DFT results

compound; symmetry; theory; result
GeHfRu2; Fm-3m, No. 225; r2SCAN meta-GGA; formation enthalpy -0.69 eV/atom
Na3MnBr6; C2/c; HSE06 hybrid DFT; maximum absolute local magnetic moment on Mn (atomic-sphere integration) 4.01 μ_B